formula  space group  system  method  median speed (heat carriers along the worst direction) [km/s]  median lifetime (heat carriers along the worst direction) [ps]
UNa8O6  R-3  at 600 K  r2SCAN+rVV10  2.0  24
ordered Sn0.75Ge0.25S  Pm  at 300 K  r2SCAN+rVV10  1.5  20
Nb2Pd3Se8  Pbam  at 600 K  r²SCAN  1.2  37
MnSeS  R3m  at 600 K  r2SCAN+rVV10  1.4  19